According to rev-vdW-DF2, the band of the C-H stretch of CH3 bonded to three Mo (one mode per cell) at the reacting site after the step AlMe2(OiPr) → AlMe(OiPr)* + Me* on bare Mo(110) (1.1 nm² cell) (remark: the product may have lower forms) has a ⟨d⟩ of the stretching bonds of 1.120 angstrom.